Simulation summary

Compound & Space group & System & Method & Remark & Result \\
\hline
iPrOH adsorbed on Si0.5Ge0.5(100)-(2×1), with one H on each dimer atom & - & coverage 0.82 × 10¹⁴ cm⁻², molecular state & r2SCAN+rVV10 & one random arrangement of the alloy & q_ads (Bader, net) -0.03 e; adsorption-induced vacuum level shift -0.34 eV \\
pair of neutral Mn atoms in vacuum & - & spin treatment: unrestricted, state: lowest found & scalar-relativistic LDA & unlike r2SCAN's & net number of unpaired spins at a separation of 1.6 Å 2; net number of unpaired spins at a separation of 2.2 Å 8 \\
GaN & P6_3mc & ordered substitutional alloy with Fe occupying 1/8 of the Ga sites, B4 parent lattice, cell formula Ga7FeN8, cell symmetry P3m1, total charge 0, tensile axis [0001], uniaxial stress conditions & r2SCAN & - & ε_trans along [2-1-10] at ε_axial = +1% -0.2 %; ε_trans along [2-1-10] at ε_axial = +2.5% -0.5 %; ε_trans along [2-1-10] at ε_axial = +5% -0.9 %; ε_trans along [2-1-10] at ε_axial = +7.5% -1.2 %; ε_trans along [2-1-10] at ε_axial = +10% -1.5 %; ε_trans along [2-1-10] at ε_axial = +12.5% -1.6 % \\
a-InGaZnO (In:Ga:Zn = 10:1:1) & - & O atom (bonded to 4 In; 3.46 Å from the defect) at interstitial H (charge +1; as a hydroxyl; nearest metals Zn at 2.2 Å, In at 2.6 Å, In at 2.7 Å, In at 2.8 Å and In at 2.9 Å) & r2SCAN & not checked against measurements; a learned potential made the glass; without the cell's charged background, about 0.2 eV higher per unit of positive charge; with the core hole its sign may differ & O 1s binding energy shift without final-state effects, relative to the O average in the defect-free film 0.06 eV; initial-state O 1s core-level binding energy shift relative to the same atom in the defect-free structure 0.02 eV \\
low-density amorphous structure of InGaZnO4 at 4.75 grams per cubic centimetre & - & O atom (bonded to 2 Ga and 2 Zn; 3.78 Å from the defect) at interstitial H (charge +1; as a hydroxyl; nearest metals Ga at 2.4 Å, Ga at 2.6 Å, Zn at 2.7 Å, Zn at 2.9 Å and In at 3.2 Å) & r2SCAN & not checked against measurements; a learned potential made the glass; without the cell's charged background, about 0.2 eV higher per unit of positive charge; with the core hole its sign may differ & O 1s binding energy shift without final-state effects, relative to the O average in the defect-free film 0.69 eV; initial-state O 1s core-level binding energy shift relative to the same atom in the defect-free structure 0.04 eV \\
gas-phase reaction Fe(dmbd)(CO)3 → Fe(dmbd)(CO)2 + CO & - & dmbd: 2,3-dimethylbutadiene & PBE0-D3(BJ) & this method missed its lab check; a ground state's spin is unsure & bond dissociation enthalpy at 298 K 182.5 kJ/mol; entropy of reaction at 298 K and 1 bar 184 J/(mol K) \\
D019 MoRh3 & P63/mmc & (11-20) top surface, current in that plane and perpendicular to [0001], single crystal with fully diffuse surfaces & r2SCAN + a Boltzmann size-effect model & not checked against measurements; its bulk resistivity comes from a calculation that missed its lab check & thin-film resistivity at 295 K and 5 nm thickness 30.9 uOhm cm; thin-film resistivity at 295 K and 10 nm thickness 25.6 uOhm cm; thin-film resistivity at 295 K and 20 nm thickness 22.6 uOhm cm \\
bulk rock-salt TiC & - & zero external stress & r2SCAN+rVV10 & not checked against measurements & lattice constant a 4.319 Å \\
vacuum-separated HfO2 (001) slab containing 2 cation planes and constructed from the non-centrosymmetric orthorhombic structure (space group Pca2_1) & - & polar axis: c, cell area: 26 Å², H2O uptake: 2 per face per cell, face labels: as-cut polarization & r2SCAN+rVV10 & not checked against measurements; the film left that phase as it relaxed, and what it became depends on the search & excess stress per surface in the direction of the 5.01 Å cell edge (positive values tensile) -2.08 N/m; surface excess stress per side of the slab, at right angles to the 5.01 Å cell axis (negative if compressive) -2.51 N/m; excess shear stress per face along the 5.01 Å cell edge (absolute value) 0.01 N/m \\
dissociation of adsorbed Al(CH3CH(CH2)CH3)F2 into adsorbed AlF2 and adsorbed CH3CH(CH2)CH3 on Al/Co-terminated CoAl(110) & - & - & r2SCAN+rVV10//rev-vdW-DF2 & the same calculation in rev-vdW-DF2 missed its lab check; an earlier saddle may be higher; no saddle was found on the path; the slab's lower magnetic state isn't used; the top lies below the separated reactants or products & energy of the highest point on the proposed path relative to the adsorbed reactant -0.10 eV; energy of the highest point on the proposed path relative to the gas-phase reactant -2.16 eV \\
C on S's site in free-standing monolayer 1T-ZrS2 & - & - & dielectric-dependent range-separated hybrid r2SCAN & the same atoms are lower as another defect; one charge is never the lowest in HSE06 (negative U); such values missed their lab check & acceptor level (0/-) above E_v 1.78 eV; acceptor level (0/-) below E_c 1.07 eV; ε(0/-1) vs. vacuum -5.72 eV \\
α-cristobalite SiO2(101) with 4.9 single silanols per nm² & - & band of the Si-O stretch of OH bonded to Hf and Si (mixed with the motion of the slab's own bonds; one mode per cell) at the reacting site before the step Hf-O-H* + HfCl4 → Hf-O-HfCl3* + HCl (earlier: HfCl4 binds at O-H and loses Cl as HCl, then H2O replaces the grafted group's Cl with OH, releasing HCl (three times)), 1.6 nm² cell & r2SCAN+rVV10 & not checked against measurements & IR band intensity per simulation cell (electric field along the surface normal) 24 km/mol \\
As-doped 3C-SiC (F-43m) with 3.12% of the Si sites substituted (1.5×10²¹ cm⁻³) & - & periodic charge-neutral doping, pristine r2SCAN lattice constants, SOC not included & TASK on r2SCAN geometries & the same calculation in HSE06 missed its lab check & calculated bandgap shift upon doping, measured between the host-like band edges -0.033 eV \\
neutral He atom interacting with a neutral Ir atom in vacuum & - & lowest-energy electronic solution found, head-on encounter, energy as E_CM & scalar-relativistic MP2 & not checked against measurements; lacks spin-orbit coupling, which matters here & distance of closest approach at 1 eV 1.704 Å; distance of closest approach at 3 eV 1.302 Å; distance of closest approach at 10 eV 1.083 Å; distance of closest approach at 30 eV 0.883 Å; distance of closest approach at 100 eV 0.659 Å \\
surface reaction H2O* + Cl* ⟶ HCl* + OH* on the Ni/Si-terminated NiSi(111) slab & - & - & harmonic transition-state theory on rev-vdW-DF2 & this method missed its lab check on barriers & log10(k_f/s⁻¹) at 200 °C, per site at unit coverages 8.9; log10(k_f/s⁻¹) at 300 °C, per site at unit coverages 9.4; log10(k_f/s⁻¹) at 400 °C, per site at unit coverages 9.9; log10 of the site-normalized backward rate constant in s⁻¹ at unit coverages, 300 °C 11.6 \\
HF2⁻-mediated Si–O bond scission in the SiO2 model cluster Si(OSiH3)(OH)2-OH in water & - & 3 extra explicit H2O, [etchant] = 1 M, associative pathway & ωB97M-V/SMD//B3LYP-D4 & this method missed its lab check & electronic complexation energy (reactant complex minus separated reactants) -65.7 kJ/mol; ΔE_el(separated reactants → TS1, Si–F formation + H transfer) -22.1 kJ/mol; electronic energy of formation of the first intermediate (adduct) from the isolated reactants -48.1 kJ/mol; electronic energy of the transition state involving 2 hydrogen transfers (TS2) referenced to the infinitely separated reactants -29.7 kJ/mol; ΔE_elec of INT2 (adduct) vs. separated reactants -49.7 kJ/mol; electronic energy of the third transition state (Si–O bond breaking) with respect to the separated reactants -44.2 kJ/mol \\